Calculated properties

Calculations on Si$_2$Cl$_6$ on (1×1)-H/Ru(0001), H at fcc sites (coverage 0.99 per nm², intact) with r²SCAN+rVV10 yield a closest nonbonded contact between adsorbate Cl and surface Ru of 3.86 angstrom, a largest Δr(Si–Si) upon adsorption of 0.032 angstrom and a largest change in Si–Cl bond distance upon adsorption of 0.003 angstrom.